Computed values

r2SCAN meta-GGA run on InNb6Ti [Amm2], at a pressure of 1.5 GPa finished: DOS near E_F (about ±0.2 eV) = 0.895 states/eV per atom